First-principles data

Calculations on hexagonal Pd2Ge (relaxed using the r2SCAN functional) with PBEsol + Boltzmann transport with a constant mean free path (remark: not checked against measurements) yield a three-axis-averaged transverse orbital Δρ/ρ(0) at Bℓ = 100 T nm (ℓ the mean free path) of 2.4 %, a three-axis-averaged transverse orbital Δρ/ρ(0) at Bℓ = 1000 T nm (ℓ the mean free path) of 54 %, an orbital contribution to the longitudinal magnetoresistance at Bλ = 100 T nm, averaged over x, y and z of 0.74 % and an orbital contribution to the longitudinal magnetoresistance at Bλ = 1000 T nm, averaged over x, y and z of 13 %.
With r2SCAN+SOC + Boltzmann transport with a constant mean free path, we obtain for Zr6PtSb2 (No. 189) (relaxed using the r2SCAN functional) (remark: not checked against measurements) a three-axis-averaged transverse orbital Δρ/ρ(0) at Bℓ = 100 T nm (ℓ the mean free path) of 1.1 %, a three-axis-averaged transverse orbital Δρ/ρ(0) at Bℓ = 1000 T nm (ℓ the mean free path) of 46 %, an orbital contribution to the longitudinal magnetoresistance at Bλ = 100 T nm, averaged over x, y and z of 0.65 % and an orbital contribution to the longitudinal magnetoresistance at Bλ = 1000 T nm, averaged over x, y and z of 23 %.
Calculations on TiNiGe (Pnma) (r2SCAN structure, axes b < a < c) with LAK + Boltzmann transport with a constant mean free path (remark: not checked against measurements) yield a three-axis-averaged transverse orbital Δρ/ρ(0) at Bℓ = 100 T nm (ℓ the mean free path) of 3.3 %, a three-axis-averaged transverse orbital Δρ/ρ(0) at Bℓ = 1000 T nm (ℓ the mean free path) of 120 %, an orbital contribution to the longitudinal magnetoresistance at Bλ = 100 T nm, averaged over x, y and z of 0.73 % and an orbital contribution to the longitudinal magnetoresistance at Bλ = 1000 T nm, averaged over x, y and z of 12 %.
Calculations on indium (No. 139) (relaxed using the r2SCAN functional) with r2SCAN + Boltzmann transport with a constant mean free path (remark: not checked against measurements) yield a three-axis-averaged transverse orbital Δρ/ρ(0) at Bℓ = 100 T nm (ℓ the mean free path) of 0.79 %, a three-axis-averaged transverse orbital Δρ/ρ(0) at Bℓ = 1000 T nm (ℓ the mean free path) of 18 %, an orbital contribution to the longitudinal magnetoresistance at Bλ = 100 T nm, averaged over x, y and z of 0.31 % and an orbital contribution to the longitudinal magnetoresistance at Bλ = 1000 T nm, averaged over x, y and z of 6.8 %.
With PBEsol + Boltzmann transport with a constant mean free path, we obtain for Zr2Al3 (No. 43) (DFT-r2SCAN optimised structure, c_0 < a_0 < b_0) (remark: not checked against measurements) a three-axis-averaged transverse orbital Δρ/ρ(0) at Bℓ = 100 T nm (ℓ the mean free path) of 1.5 %, a three-axis-averaged transverse orbital Δρ/ρ(0) at Bℓ = 1000 T nm (ℓ the mean free path) of 43 %, an orbital contribution to the longitudinal magnetoresistance at Bλ = 100 T nm, averaged over x, y and z of 0.55 % and an orbital contribution to the longitudinal magnetoresistance at Bλ = 1000 T nm, averaged over x, y and z of 16 %.
With PBEsol + Boltzmann transport with a constant mean free path, we obtain for SrPtIn2 (No. 63) (r2SCAN cell and atomic positions, with b > c > a) (remark: not checked against measurements) a three-axis-averaged transverse orbital Δρ/ρ(0) at Bℓ = 100 T nm (ℓ the mean free path) of 1.7 %, a three-axis-averaged transverse orbital Δρ/ρ(0) at Bℓ = 1000 T nm (ℓ the mean free path) of 47 %, an orbital contribution to the longitudinal magnetoresistance at Bλ = 100 T nm, averaged over x, y and z of 0.57 % and an orbital contribution to the longitudinal magnetoresistance at Bλ = 1000 T nm, averaged over x, y and z of 14 %.
Calculations on YAl2Ge2 (No. 164) (relaxed using the r2SCAN functional) with r2SCAN+SOC + Boltzmann transport with a constant mean free path (remark: not checked against measurements) yield a three-axis-averaged transverse orbital Δρ/ρ(0) at Bℓ = 100 T nm (ℓ the mean free path) of 0.74 %, a three-axis-averaged transverse orbital Δρ/ρ(0) at Bℓ = 1000 T nm (ℓ the mean free path) of 25 %, an orbital contribution to the longitudinal magnetoresistance at Bλ = 100 T nm, averaged over x, y and z of 0.57 % and an orbital contribution to the longitudinal magnetoresistance at Bλ = 1000 T nm, averaged over x, y and z of 25 %.
With HSE06 + Boltzmann transport with a constant mean free path, we obtain for BaAu5 (No. 191) (relaxed using the r2SCAN functional) (remark: not checked against measurements) a three-axis-averaged transverse orbital Δρ/ρ(0) at Bℓ = 100 T nm (ℓ the mean free path) of 3.3 %, a three-axis-averaged transverse orbital Δρ/ρ(0) at Bℓ = 1000 T nm (ℓ the mean free path) of 67 %, an orbital contribution to the longitudinal magnetoresistance at Bλ = 100 T nm, averaged over x, y and z of 1.7 % and an orbital contribution to the longitudinal magnetoresistance at Bλ = 1000 T nm, averaged over x, y and z of 27 %.
With LAK + Boltzmann transport with a constant mean free path, we obtain for YZnSn (No. 194) (relaxed using the r2SCAN functional) (remark: not checked against measurements) a three-axis-averaged transverse orbital Δρ/ρ(0) at Bℓ = 100 T nm (ℓ the mean free path) of 1.4 %, a three-axis-averaged transverse orbital Δρ/ρ(0) at Bℓ = 1000 T nm (ℓ the mean free path) of 44 %, an orbital contribution to the longitudinal magnetoresistance at Bλ = 100 T nm, averaged over x, y and z of 0.25 % and an orbital contribution to the longitudinal magnetoresistance at Bλ = 1000 T nm, averaged over x, y and z of 4.2 %.
With LAK + Boltzmann transport with a constant mean free path, we obtain for Co2Al9 (P21/c) (r2SCAN structure, axes a < b < c) (remark: not checked against measurements) a three-axis-averaged transverse orbital Δρ/ρ(0) at Bℓ = 100 T nm (ℓ the mean free path) of 3.0 %, a three-axis-averaged transverse orbital Δρ/ρ(0) at Bℓ = 1000 T nm (ℓ the mean free path) of 64 %, an orbital contribution to the longitudinal magnetoresistance at Bλ = 100 T nm, averaged over x, y and z of 1.5 % and an orbital contribution to the longitudinal magnetoresistance at Bλ = 1000 T nm, averaged over x, y and z of 29 %.
With r2SCAN+SOC + Boltzmann transport with a constant mean free path, we obtain for PdTl2 (I4/mcm) (r2SCAN structure) (remark: not checked against measurements) a three-axis-averaged transverse orbital Δρ/ρ(0) at Bℓ = 100 T nm (ℓ the mean free path) of 2.6 %, a three-axis-averaged transverse orbital Δρ/ρ(0) at Bℓ = 1000 T nm (ℓ the mean free path) of 84 %, an orbital contribution to the longitudinal magnetoresistance at Bλ = 100 T nm, averaged over x, y and z of 1.2 % and an orbital contribution to the longitudinal magnetoresistance at Bλ = 1000 T nm, averaged over x, y and z of 24 %.
Calculations on cubic Laves phase LaRh2 (relaxed using the r2SCAN functional) with r2SCAN+SOC + Boltzmann transport with a constant mean free path (remark: not checked against measurements) yield a three-axis-averaged transverse orbital Δρ/ρ(0) at Bℓ = 100 T nm (ℓ the mean free path) of 1.7 %, a three-axis-averaged transverse orbital Δρ/ρ(0) at Bℓ = 1000 T nm (ℓ the mean free path) of 51 %, an orbital contribution to the longitudinal magnetoresistance at Bλ = 100 T nm, averaged over x, y and z of 0.51 % and an orbital contribution to the longitudinal magnetoresistance at Bλ = 1000 T nm, averaged over x, y and z of 9.0 %.
With LAK + Boltzmann transport with a constant mean free path, we obtain for ZrOs (Pm-3m) (r2SCAN structure) (remark: not checked against measurements) a three-axis-averaged transverse orbital Δρ/ρ(0) at Bℓ = 100 T nm (ℓ the mean free path) of 1.2 %, a three-axis-averaged transverse orbital Δρ/ρ(0) at Bℓ = 1000 T nm (ℓ the mean free path) of 51 %, an orbital contribution to the longitudinal magnetoresistance at Bλ = 100 T nm, averaged over x, y and z of 0.18 % and an orbital contribution to the longitudinal magnetoresistance at Bλ = 1000 T nm, averaged over x, y and z of 2.3 %.
Calculations on BaMg4Si3 (P4/mmm) (r2SCAN structure) with r2SCAN+SOC + Boltzmann transport with a constant mean free path (remark: not checked against measurements) yield a three-axis-averaged transverse orbital Δρ/ρ(0) at Bℓ = 100 T nm (ℓ the mean free path) of 3.6 %, a three-axis-averaged transverse orbital Δρ/ρ(0) at Bℓ = 1000 T nm (ℓ the mean free path) of 120 %, an orbital contribution to the longitudinal magnetoresistance at Bλ = 100 T nm, averaged over x, y and z of 0.71 % and an orbital contribution to the longitudinal magnetoresistance at Bλ = 1000 T nm, averaged over x, y and z of 4.8 %.
With HSE06 + Boltzmann transport with a constant mean free path, we obtain for Lu3Ni8Al (No. 194) (relaxed using the r2SCAN functional) (remark: not checked against measurements) a three-axis-averaged transverse orbital Δρ/ρ(0) at Bℓ = 100 T nm (ℓ the mean free path) of 4.8 %, a three-axis-averaged transverse orbital Δρ/ρ(0) at Bℓ = 1000 T nm (ℓ the mean free path) of 96 %, an orbital contribution to the longitudinal magnetoresistance at Bλ = 100 T nm, averaged over x, y and z of 2.3 % and an orbital contribution to the longitudinal magnetoresistance at Bλ = 1000 T nm, averaged over x, y and z of 35 %.
Calculations on titanium arsenide (No. 194) (relaxed using the r2SCAN functional) with r2SCAN + Boltzmann transport with a constant mean free path (remark: not checked against measurements) yield a three-axis-averaged transverse orbital Δρ/ρ(0) at Bℓ = 100 T nm (ℓ the mean free path) of 2.7 %, a three-axis-averaged transverse orbital Δρ/ρ(0) at Bℓ = 1000 T nm (ℓ the mean free path) of 62 %, an orbital contribution to the longitudinal magnetoresistance at Bλ = 100 T nm, averaged over x, y and z of 1.5 % and an orbital contribution to the longitudinal magnetoresistance at Bλ = 1000 T nm, averaged over x, y and z of 21 %.
With LAK + Boltzmann transport with a constant mean free path, we obtain for D019 WIr3 (No. 194) (relaxed using the r2SCAN functional) (remark: not checked against measurements) a three-axis-averaged transverse orbital Δρ/ρ(0) at Bℓ = 100 T nm (ℓ the mean free path) of 0.89 %, a three-axis-averaged transverse orbital Δρ/ρ(0) at Bℓ = 1000 T nm (ℓ the mean free path) of 26 %, an orbital contribution to the longitudinal magnetoresistance at Bλ = 100 T nm, averaged over x, y and z of 0.25 % and an orbital contribution to the longitudinal magnetoresistance at Bλ = 1000 T nm, averaged over x, y and z of 5.9 %.
With HSE06 + Boltzmann transport with a constant mean free path, we obtain for Ta3B4 (No. 71) (r²SCAN geometry, a < b < c setting) (remark: not checked against measurements) a three-axis-averaged transverse orbital Δρ/ρ(0) at Bℓ = 100 T nm (ℓ the mean free path) of 1.7 %, a three-axis-averaged transverse orbital Δρ/ρ(0) at Bℓ = 1000 T nm (ℓ the mean free path) of 39 %, an orbital contribution to the longitudinal magnetoresistance at Bλ = 100 T nm, averaged over x, y and z of 0.88 % and an orbital contribution to the longitudinal magnetoresistance at Bλ = 1000 T nm, averaged over x, y and z of 16 %.
Calculations on La3Al (Pm-3m) (r2SCAN structure) with PBEsol + Boltzmann transport with a constant mean free path (remark: not checked against measurements; the lattice has imaginary phonons at 295 K in one or more functionals) yield a three-axis-averaged transverse orbital Δρ/ρ(0) at Bℓ = 100 T nm (ℓ the mean free path) of 1.9 %, a three-axis-averaged transverse orbital Δρ/ρ(0) at Bℓ = 1000 T nm (ℓ the mean free path) of 45 %, an orbital contribution to the longitudinal magnetoresistance at Bλ = 100 T nm, averaged over x, y and z of 1.5 % and an orbital contribution to the longitudinal magnetoresistance at Bλ = 1000 T nm, averaged over x, y and z of 37 %.
With LAK + Boltzmann transport with a constant mean free path, we obtain for NaHg2 (No. 191) (relaxed using the r2SCAN functional) (remark: not checked against measurements; the lattice has imaginary phonons at 295 K in one or more functionals) a three-axis-averaged transverse orbital Δρ/ρ(0) at Bℓ = 100 T nm (ℓ the mean free path) of 1.0 %, a three-axis-averaged transverse orbital Δρ/ρ(0) at Bℓ = 1000 T nm (ℓ the mean free path) of 26 %, an orbital contribution to the longitudinal magnetoresistance at Bλ = 100 T nm, averaged over x, y and z of 0.32 % and an orbital contribution to the longitudinal magnetoresistance at Bλ = 1000 T nm, averaged over x, y and z of 7.3 %.
Calculations on LuNiSn4 (No. 65) (r2SCAN cell and atomic positions, with b > c > a) with r2SCAN + Boltzmann transport with a constant mean free path (remark: not checked against measurements) yield a three-axis-averaged transverse orbital Δρ/ρ(0) at Bℓ = 100 T nm (ℓ the mean free path) of 6.3 %, a three-axis-averaged transverse orbital Δρ/ρ(0) at Bℓ = 1000 T nm (ℓ the mean free path) of 120 %, an orbital contribution to the longitudinal magnetoresistance at Bλ = 100 T nm, averaged over x, y and z of 2.7 % and an orbital contribution to the longitudinal magnetoresistance at Bλ = 1000 T nm, averaged over x, y and z of 29 %.
Calculations on Pt2Ga3 (No. 164) (relaxed using the r2SCAN functional) with r2SCAN + Boltzmann transport with a constant mean free path (remark: not checked against measurements) yield a three-axis-averaged transverse orbital Δρ/ρ(0) at Bℓ = 100 T nm (ℓ the mean free path) of 0.93 %, a three-axis-averaged transverse orbital Δρ/ρ(0) at Bℓ = 1000 T nm (ℓ the mean free path) of 30 %, an orbital contribution to the longitudinal magnetoresistance at Bλ = 100 T nm, averaged over x, y and z of 0.46 % and an orbital contribution to the longitudinal magnetoresistance at Bλ = 1000 T nm, averaged over x, y and z of 11 %.
Calculations on ZrSi2-type LuGe2 (DFT-r2SCAN optimised structure, c_0 < a_0 < b_0) with PBEsol + Boltzmann transport with a constant mean free path (remark: not checked against measurements) yield a three-axis-averaged transverse orbital Δρ/ρ(0) at Bℓ = 100 T nm (ℓ the mean free path) of 1.9 %, a three-axis-averaged transverse orbital Δρ/ρ(0) at Bℓ = 1000 T nm (ℓ the mean free path) of 47 %, an orbital contribution to the longitudinal magnetoresistance at Bλ = 100 T nm, averaged over x, y and z of 0.90 % and an orbital contribution to the longitudinal magnetoresistance at Bλ = 1000 T nm, averaged over x, y and z of 20 %.
Calculations on L21 Ni2ScAl (relaxed using the r2SCAN functional) with r2SCAN + Boltzmann transport with a constant mean free path (remark: not checked against measurements) yield a three-axis-averaged transverse orbital Δρ/ρ(0) at Bℓ = 100 T nm (ℓ the mean free path) of 0.78 %, a three-axis-averaged transverse orbital Δρ/ρ(0) at Bℓ = 1000 T nm (ℓ the mean free path) of 24 %, an orbital contribution to the longitudinal magnetoresistance at Bλ = 100 T nm, averaged over x, y and z of 0.21 % and an orbital contribution to the longitudinal magnetoresistance at Bλ = 1000 T nm, averaged over x, y and z of 4.4 %.
With LAK + Boltzmann transport with a constant mean free path, we obtain for Ta5Ge3 (No. 140) (relaxed using the r2SCAN functional) (remark: not checked against measurements) a three-axis-averaged transverse orbital Δρ/ρ(0) at Bℓ = 100 T nm (ℓ the mean free path) of 5.0 %, a three-axis-averaged transverse orbital Δρ/ρ(0) at Bℓ = 1000 T nm (ℓ the mean free path) of 88 %, an orbital contribution to the longitudinal magnetoresistance at Bλ = 100 T nm, averaged over x, y and z of 2.5 % and an orbital contribution to the longitudinal magnetoresistance at Bλ = 1000 T nm, averaged over x, y and z of 37 %.
Calculations on osmium (No. 194) (relaxed using the r2SCAN functional) with HSE06 + Boltzmann transport with a constant mean free path (remark: not checked against measurements) yield a three-axis-averaged transverse orbital Δρ/ρ(0) at Bℓ = 100 T nm (ℓ the mean free path) of 0.29 %, a three-axis-averaged transverse orbital Δρ/ρ(0) at Bℓ = 1000 T nm (ℓ the mean free path) of 11 %, an orbital contribution to the longitudinal magnetoresistance at Bλ = 100 T nm, averaged over x, y and z of 0.076 % and an orbital contribution to the longitudinal magnetoresistance at Bλ = 1000 T nm, averaged over x, y and z of 2.4 %.
With HSE06 + Boltzmann transport with a constant mean free path, we obtain for hexagonal tantalum disilicide (relaxed using the r2SCAN functional) (remark: not checked against measurements) a three-axis-averaged transverse orbital Δρ/ρ(0) at Bℓ = 100 T nm (ℓ the mean free path) of 0.69 %, a three-axis-averaged transverse orbital Δρ/ρ(0) at Bℓ = 1000 T nm (ℓ the mean free path) of 26 %, an orbital contribution to the longitudinal magnetoresistance at Bλ = 100 T nm, averaged over x, y and z of 0.47 % and an orbital contribution to the longitudinal magnetoresistance at Bλ = 1000 T nm, averaged over x, y and z of 17 %.
Calculations on Ta3Ge (I-4) (r2SCAN structure) with r2SCAN+SOC + Boltzmann transport with a constant mean free path (remark: not checked against measurements) yield a three-axis-averaged transverse orbital Δρ/ρ(0) at Bℓ = 100 T nm (ℓ the mean free path) of 4.0 %, a three-axis-averaged transverse orbital Δρ/ρ(0) at Bℓ = 1000 T nm (ℓ the mean free path) of 120 %, an orbital contribution to the longitudinal magnetoresistance at Bλ = 100 T nm, averaged over x, y and z of 1.7 % and an orbital contribution to the longitudinal magnetoresistance at Bλ = 1000 T nm, averaged over x, y and z of 29 %.
With r2SCAN+SOC + Boltzmann transport with a constant mean free path, we obtain for V2GaC (No. 194) (relaxed using the r2SCAN functional) (remark: not checked against measurements) a three-axis-averaged transverse orbital Δρ/ρ(0) at Bℓ = 100 T nm (ℓ the mean free path) of 1.3 %, a three-axis-averaged transverse orbital Δρ/ρ(0) at Bℓ = 1000 T nm (ℓ the mean free path) of 36 %, an orbital contribution to the longitudinal magnetoresistance at Bλ = 100 T nm, averaged over x, y and z of 0.39 % and an orbital contribution to the longitudinal magnetoresistance at Bλ = 1000 T nm, averaged over x, y and z of 10 %.
With HSE06 + Boltzmann transport with a constant mean free path, we obtain for La2CCl (No. 166) (relaxed using the r2SCAN functional) (remark: not checked against measurements) a three-axis-averaged transverse orbital Δρ/ρ(0) at Bℓ = 100 T nm (ℓ the mean free path) of 0.27 %, a three-axis-averaged transverse orbital Δρ/ρ(0) at Bℓ = 1000 T nm (ℓ the mean free path) of 17 %, an orbital contribution to the longitudinal magnetoresistance at Bλ = 100 T nm, averaged over x, y and z of 0.095 % and an orbital contribution to the longitudinal magnetoresistance at Bλ = 1000 T nm, averaged over x, y and z of 5.4 %.
With r2SCAN+SOC + Boltzmann transport with a constant mean free path, we obtain for Al2Y (No. 227) (relaxed using the r2SCAN functional) (remark: not checked against measurements) a three-axis-averaged transverse orbital Δρ/ρ(0) at Bℓ = 100 T nm (ℓ the mean free path) of 2.0 %, a three-axis-averaged transverse orbital Δρ/ρ(0) at Bℓ = 1000 T nm (ℓ the mean free path) of 50 %, an orbital contribution to the longitudinal magnetoresistance at Bλ = 100 T nm, averaged over x, y and z of 1.2 % and an orbital contribution to the longitudinal magnetoresistance at Bλ = 1000 T nm, averaged over x, y and z of 20 %.
Calculations on niobium monosulfide (No. 187) (relaxed using the r2SCAN functional) with r2SCAN+SOC + Boltzmann transport with a constant mean free path (remark: not checked against measurements) yield a three-axis-averaged transverse orbital Δρ/ρ(0) at Bℓ = 100 T nm (ℓ the mean free path) of 0.39 %, a three-axis-averaged transverse orbital Δρ/ρ(0) at Bℓ = 1000 T nm (ℓ the mean free path) of 18 %, an orbital contribution to the longitudinal magnetoresistance at Bλ = 100 T nm, averaged over x, y and z of 0.21 % and an orbital contribution to the longitudinal magnetoresistance at Bλ = 1000 T nm, averaged over x, y and z of 11 %.